Computed values

VMo2Cr3 [Cmmm, #65] | r²SCAN | field gradient Vzz (V): -0.19 ×10²¹ V/m² | field gradient's asymmetry (V): 0.75 | quadrupole coupling size (V): 0.238 MHz | highest NQR line (V): 0.048 MHz | field gradient Vzz (Mo): -0.09 ×10²¹ V/m² | field gradient's asymmetry (Mo): 0.74
RbNaBeBr4 [P21/m, #11] | r2SCAN+rVV10 | hole mass (along b): 0.95 m_e | hole mass (at 11° from [101]): 9.9 m_e | hole mass (at 8° from [10−1]): 21 m_e